First-principles data

[r2SCAN on HSE06 geometries] sapphire (alumina), Cu_i-N_O, charge +1, spin 1/2, about C1 symmetry, nucleus: Cu with 1 N at 1.90 Å, 5 O at 1.96 to 2.05 Å and 2 Al at 2.22 to 2.25 Å, part of the defect and with the most spin (remark: not checked against measurements): copper-63 quadrupolar coupling constant = -79.8 MHz